* Y3Mg2Au3In in No. 38, (010) surface, outermost layer Mg, subsurface YAuIn: DFT (r2SCAN) work function 3.5 eV
* La4PtAu3 in Pmm2, (011) surface, ending in Au over Au and La: DFT (r2SCAN) work function 3.7 eV
* MnCu3 in No. 139, (101) surface, outermost layer Cu, subsurface Cu and Cu: DFT (r2SCAN) work function 4.2 eV
* Fe3CoSi4 in No. 146, (10-11) surface, outermost layer Fe, subsurface Si and FeSi: DFT (r2SCAN) work function 4.3 eV
* AgPtF6 in No. 2, (01-1) surface, outermost layer F, subsurface F and 2 F: DFT (r2SCAN) work function 8.3 eV
* W2RhIr5 in Amm2, (001) surface, ending in 2 Ir over WRh: DFT (r2SCAN) work function 5.1 eV
* ZnMn2Se4 in No. 227, (100) surface, outermost layer Zn, subsurface 2 Se: DFT (r2SCAN) work function 5.5 eV
* HfFeSi2 in Immm, (010) surface, ending in Si (out of HfSi4) over Si: DFT (r2SCAN) work function 4.9 eV